Calculated properties

gaseous SbMe2(NiPr2), name: (diisopropylamido)dimethylantimony | G0W0@ωB97X-D3(BJ)//ωB97X-D3(BJ) (remark: not checked against measurements) | binding energy of occupied level 14 counted down from the HOMO, degenerate levels counted once: 18.3 eV | binding energy of occupied level 15 counted down from the HOMO, degenerate levels counted once: 19.7 eV | binding energy of occupied level 16 counted down from the HOMO, degenerate levels counted once: 21.9 eV | binding energy of occupied level 17 counted down from the HOMO, degenerate levels counted once: 22.3 eV | binding energy of occupied level 18 counted down from the HOMO, degenerate levels counted once: 23.1 eV | binding energy of occupied level 19 counted down from the HOMO, degenerate levels counted once: 24.8 eV
gaseous Ga(dmae), name: (2-dimethylaminoethoxo)gallium | G0W0@ωB97X-D3(BJ)//ωB97X-D3(BJ) (remark: not checked against measurements) | binding energy of occupied level 14 counted down from the HOMO, degenerate levels counted once: 21.2 eV | binding energy of occupied level 15 counted down from the HOMO, degenerate levels counted once: 23.7 eV | binding energy of occupied level 16 counted down from the HOMO, degenerate levels counted once: 24.0 eV | binding energy of occupied level 17 counted down from the HOMO, degenerate levels counted once: 24.5 eV | binding energy of occupied level 18 counted down from the HOMO, degenerate levels counted once: 24.8 eV | binding energy of occupied level 19 counted down from the HOMO, degenerate levels counted once: 28.9 eV
gaseous GaCl2(NMe2), name: dichloro(dimethylamido)gallium | G0W0@ωB97X-D3(BJ)//ωB97X-D3(BJ) (remark: not checked against measurements) | binding energy of occupied level 14 counted down from the HOMO, degenerate levels counted once: 23.3 eV | binding energy of occupied level 15 counted down from the HOMO, degenerate levels counted once: 24.6 eV | binding energy of occupied level 16 counted down from the HOMO, degenerate levels counted once: 25.1 eV | binding energy of occupied level 17 counted down from the HOMO, degenerate levels counted once: 27.0 eV | binding energy of occupied level 18 counted down from the HOMO, degenerate levels counted once: 27.3 eV | binding energy of occupied level 19 counted down from the HOMO, degenerate levels counted once: 27.4 eV
gaseous ZnH(NEtMe), name: (ethylmethylamido)hydridozinc | G0W0@ωB97X-D3(BJ)//ωB97X-D3(BJ) (remark: not checked against measurements) | binding energy of occupied level 14 counted down from the HOMO, degenerate levels counted once: 21.3 eV | binding energy of occupied level 15 counted down from the HOMO, degenerate levels counted once: 24.0 eV | binding energy of occupied level 16 counted down from the HOMO, degenerate levels counted once: 27.1 eV
gaseous GaCl2(hmds), name: (bis(trimethylsilyl)amido)dichlorogallium | G0W0@ωB97X-D3(BJ)//ωB97X-D3(BJ) (remark: not checked against measurements) | binding energy of occupied level 14 counted down from the HOMO, degenerate levels counted once: 14.8 eV | binding energy of occupied level 15 counted down from the HOMO, degenerate levels counted once: 15.1 eV | binding energy of occupied level 16 counted down from the HOMO, degenerate levels counted once: 16.0 eV | binding energy of occupied level 17 counted down from the HOMO, degenerate levels counted once: 16.8 eV | binding energy of occupied level 18 counted down from the HOMO, degenerate levels counted once: 22.2 eV | binding energy of occupied level 19 counted down from the HOMO, degenerate levels counted once: 22.8 eV
gaseous GaCl3(PMe3), name: trichloro(trimethylphosphine)gallium | G0W0@ωB97X-D3(BJ)//ωB97X-D3(BJ) (remark: not checked against measurements) | binding energy of occupied level 14 counted down from the HOMO, degenerate levels counted once: 23.7 eV | binding energy of occupied level 15 counted down from the HOMO, degenerate levels counted once: 23.8 eV | binding energy of occupied level 16 counted down from the HOMO, degenerate levels counted once: 24.3 eV | binding energy of occupied level 17 counted down from the HOMO, degenerate levels counted once: 25.8 eV | binding energy of occupied level 18 counted down from the HOMO, degenerate levels counted once: 26.5 eV | binding energy of occupied level 19 counted down from the HOMO, degenerate levels counted once: 26.5 eV
gaseous GaBr3(OMe2), name: tribromo(dimethyl ether)gallium | G0W0@ωB97X-D3(BJ)//ωB97X-D3(BJ) (remark: not checked against measurements) | binding energy of occupied level 14 counted down from the HOMO, degenerate levels counted once: 18.4 eV | binding energy of occupied level 15 counted down from the HOMO, degenerate levels counted once: 22.9 eV | binding energy of occupied level 16 counted down from the HOMO, degenerate levels counted once: 23.5 eV | binding energy of occupied level 17 counted down from the HOMO, degenerate levels counted once: 24.0 eV | binding energy of occupied level 18 counted down from the HOMO, degenerate levels counted once: 24.8 eV | binding energy of occupied level 19 counted down from the HOMO, degenerate levels counted once: 27.2 eV
gaseous AlCl2(NEtMe), name: dichloro(ethylmethylamido)aluminium | G0W0@ωB97X-D3(BJ)//ωB97X-D3(BJ) (remark: not checked against measurements) | binding energy of occupied level 14 counted down from the HOMO, degenerate levels counted once: 19.8 eV | binding energy of occupied level 15 counted down from the HOMO, degenerate levels counted once: 22.0 eV | binding energy of occupied level 16 counted down from the HOMO, degenerate levels counted once: 24.1 eV | binding energy of occupied level 17 counted down from the HOMO, degenerate levels counted once: 25.0 eV | binding energy of occupied level 18 counted down from the HOMO, degenerate levels counted once: 27.8 eV
gaseous Ga(SMe)3, name: tris(methanethiolato)gallium | G0W0@ωB97X-D3(BJ)//ωB97X-D3(BJ) (remark: not checked against measurements) | binding energy of occupied level 14 counted down from the HOMO, degenerate levels counted once: 26.3 eV
gaseous AlCl3(thf), name: trichloro(tetrahydrofuran)aluminium | G0W0@ωB97X-D3(BJ)//ωB97X-D3(BJ) (remark: not checked against measurements) | binding energy of occupied level 14 counted down from the HOMO, degenerate levels counted once: 16.6 eV | binding energy of occupied level 15 counted down from the HOMO, degenerate levels counted once: 18.5 eV | binding energy of occupied level 16 counted down from the HOMO, degenerate levels counted once: 19.0 eV | binding energy of occupied level 17 counted down from the HOMO, degenerate levels counted once: 21.2 eV | binding energy of occupied level 18 counted down from the HOMO, degenerate levels counted once: 21.4 eV | binding energy of occupied level 19 counted down from the HOMO, degenerate levels counted once: 24.3 eV
gaseous MgCp(NHtBu), name: (tert-butylamido)(cyclopentadienyl)magnesium | G0W0@ωB97X-D3(BJ)//ωB97X-D3(BJ) (remark: not checked against measurements) | binding energy of occupied level 14 counted down from the HOMO, degenerate levels counted once: 17.9 eV | binding energy of occupied level 15 counted down from the HOMO, degenerate levels counted once: 22.1 eV | binding energy of occupied level 16 counted down from the HOMO, degenerate levels counted once: 22.5 eV | binding energy of occupied level 17 counted down from the HOMO, degenerate levels counted once: 23.1 eV | binding energy of occupied level 18 counted down from the HOMO, degenerate levels counted once: 26.4 eV | binding energy of occupied level 19 counted down from the HOMO, degenerate levels counted once: 27.0 eV
gaseous MgCl(NiPr2), name: chloro(diisopropylamido)magnesium | G0W0@ωB97X-D3(BJ)//ωB97X-D3(BJ) (remark: not checked against measurements) | binding energy of occupied level 14 counted down from the HOMO, degenerate levels counted once: 18.2 eV | binding energy of occupied level 15 counted down from the HOMO, degenerate levels counted once: 19.7 eV | binding energy of occupied level 16 counted down from the HOMO, degenerate levels counted once: 22.5 eV | binding energy of occupied level 17 counted down from the HOMO, degenerate levels counted once: 23.0 eV | binding energy of occupied level 18 counted down from the HOMO, degenerate levels counted once: 23.7 eV | binding energy of occupied level 19 counted down from the HOMO, degenerate levels counted once: 25.1 eV